Computed values

Experimentally, LuN (Fm-3m) has a band gap of 1.55 eV (rock-salt). r2SCAN meta-GGA predicts that LuN (Fm-3m) (remark: doubtful: the gap is so narrow that the bands may be crossed or inverted) has a theoretical band gap of 0.13 eV.
HSE06@PBE predicts that SnZnSi2O6 (C2/c, monoclinic) ((100) biaxial strain, ε = +2.25%) has a theoretical band gap of 4.21 eV.